Crystal	System	Functional	Remark	Result
Mo(CH3NCH2)(N(CH3)2)3 adsorbed on Mo(110) precovered with 9.1 C per nm²	1.75 nm² cell	RPBE//rev-vdW-DF2	the same calculation in rev-vdW-DF2 missed its lab check on clean surfaces; the surface itself rearranges; the layer has a lower arrangement that the search missed; may include a further rebuilding of the surface	ΔE_form (ref. Mo(s), CH4(g), NH3(g), H2(g)) 9.39 eV; adsorption energy penalty vs. the clean surface (positive = weaker binding) -0.53 eV
aluminum arsenide AlAs	P_Al, charge +2, no free-carrier scattering	PBEsol (partly with r²SCAN force constants) + T-matrix and Boltzmann transport	the same calculation in r2SCAN missed its lab check on dopants that give free carriers; the defect's scattering is probably a little low	lattice contribution to the thermal conductivity at 300 K with 1 × 10¹⁷ defects per cm³ 70.5 W/(m·K); κph (T = 300 K, n_def = 1 × 10¹⁸ cm⁻³) 70.0 W/(m·K); 300 K lattice thermal conductivity at a defect density of 1E19 cm-3 65.9 W/(m·K); lattice thermal conductivity at 300 K for a defect concentration of 1 × 10²⁰ cm⁻³ 46.3 W/(m·K); phonon thermal conductivity at 300 K and a defect density of 1 × 10²¹ cm⁻³ 21.3 W/(m·K)
N on O's site in amorphous In-Ga-Zn oxide (In:Ga:Zn = 4:2:3)	mean over sites	r²SCAN	a learned potential made the glass; not checked against measurements, and a related check on crystals missed	incorporation energy of ½N2 into the O vacancy (initial charge 0, final charge -1, Fermi energy at the CBM, negative if exothermic) 0.47 eV
melt-quenched amorphous InGaZnO4 (quench rate 3 K/ps)	O atom (bonded to 1 In, 1 Ga and 1 Zn; 3.52 Å from the defect) at an O vacancy holding two H (charge +2; as one H on metal and a hydroxyl; the missing O was bonded to 3 In and 1 Zn; nearest metals In at 2.1 Å, In at 2.1 Å, In at 2.6 Å, Zn at 2.7 Å and Ga at 3.2 Å)	LAK on r²SCAN geometries	such values missed their lab check; a learned potential made the glass	NQCC C_Q for ¹⁷O 3.07 MHz